Calculated properties

compound & case & functional & remark & transition level above valence band of amorphous InGaZnO4 (+6/+5) [eV] \\
\hline
C on O's site near the interface of amorphous SiO2 on amorphous InGaZnO4 (model 2) & 3.4 Å into the amorphous InGaZnO4 from interface 2 & TASK & one site in one model; one charge is only metastable; the glass itself may hold the carrier; the defect moves or rebonds away from this site; includes a wider rearrangement of the stack; an unsure charge correction; its depth differs with its charge; the same calculation in HSE06 missed its lab check & 2.51 \\